Au₃AgPb₄ [R3m, #160] by PBEsol => atomic volume 23.5 Å³ per atom
ordered Mo₀.₂₅W₀.₇₅Rh₂ [Pm, #6] by MACE-MPA-0 (machine-learned potential) => atomic volume 14.6 Å³ per atom